Simulation summary

reaction 2 Ni(CH2CHCH2)Cp(g) + SiCl4(g) + 4 H2(g) → Ni2Si(s) + 2 CpH(g) + 2 CH3CHCH2(g) + 4 HCl(g) by ωB97M-V with measured sublimation enthalpies and rev-vdW-DF2's formation energy of the solid (remark: this method missed its lab check) => ΔHr at 298 K -1.73 eV
bixbyite In₂O₃, Sn-vacancy pair (Sn_In–V_In), charge -1, spin 1/2, on the In site with 6 O at a mean 2.18 Å and the In site with 6 O at a mean 2.19 Å, about C1 symmetry, nucleus: In with 6 O at 2.11 to 2.24 Å, 2.23 Å from the atom with the most spin by DD-PBE0 on HSE06 geometries (remark: this charge is never the stable one; the isotropic part lacks core polarization) => isotropic hyperfine coupling constant a_iso for ¹¹⁵In -141 MHz, axial component of the ¹¹⁵In hyperfine tensor, (A∥ − a_iso)/2 0.58 MHz